compound; symmetry; system; theory; remark; energy of substitution [eV]
Si; -; substitutional Ir (Ir_Si), 1 of 54 replaced; DFT-r2SCAN; doubtful; 0.2
Pt2CuS4; P2/m; Pd substituting for Cu, 1 in 4; rev-vdW-DF2; doubtful: it includes the strain energy of another functional's geometry; 0.6
Fr₂Ga₃; Fmmm; Sn atom occupying a Ga lattice site (Sn_Ga) (5-fold site), 1 of 18 replaced; DFT-PBEsol; -; 0.2
ordered Hf₀.₄Zr₀.₆Se₁.₄Te₀.₆; P1; Sb atom occupying a Se lattice site (Sb_Se) (site 4 of 7), 1 of 14 replaced; rVV10; -; 2.1
Cl₆K₃Y; R-3; F atom occupying a Cl lattice site (F_Cl), 1 of 18 replaced; SCAN+rVV10; doubtful: it includes the strain energy of another functional's geometry; -2.0
hexagonal GaInO₃; P6₃/mmc; Ir atom occupying a Ga lattice site (Ir_Ga), 1 of 6 replaced; MS1; doubtful: it includes the strain energy of another functional's geometry; 6.2
B2 CoGa; Pm-3m; Zr substituting for Ga, 1 in 16; DFT-PBEsol; -; -0.3
GeLaO₅Sc; C2/c; Y atom occupying a La lattice site (Y_La), 1 of 4 replaced; DFT-HSE06; -; 0.2
Mg3N2; Ia-3; Mn substituting for Mg, 1 in 24; DFT-PBEsol; -; 1.7
Au₃Bi₃In₄; P3m1; Cu atom occupying an Au lattice site (Cu_Au) (next to 3 Au and 4 In), 1 of 9 replaced; DFT-HSE06; -; 0.3
Ca3Ir2Ga; R-3c; Li substituting for Ga, 1 in 4; PET-OMAD-S (machine-learned potential); -; 1.7
rock-salt OSr; Fm-3m; Ce atom occupying a Sr lattice site (Ce_Sr), 1 of 16 replaced; DFT-r2SCAN; doubtful: it includes the strain energy of another functional's geometry; 0.7
O₂Pb; Pnma; Ga atom occupying a Pb lattice site (Ga_Pb), 1 of 8 replaced; DFT-PBEsol; -; -0.2
HfSiW; Pnma; K atom occupying a Hf lattice site (K_Hf), 1 of 8 replaced; SevenNet-l3i5 (machine-learned potential); -; 4.8
ordered Cd₀.₄Zn₀.₆S₀.₂Se₀.₈; R3m; In atom occupying a Cd lattice site (In_Cd) (next to 3 S and 1 Se), 1 of 8 replaced; PBEsol+D3(BJ); doubtful: it includes the strain energy of another functional's geometry; 1.0
InPd₄Y₅; P4/mmm; La atom occupying an Y lattice site (La_Y) (14-fold site), 1 of 20 replaced; r²SCAN+SOC; doubtful: it includes the strain energy of another functional's geometry; 0.3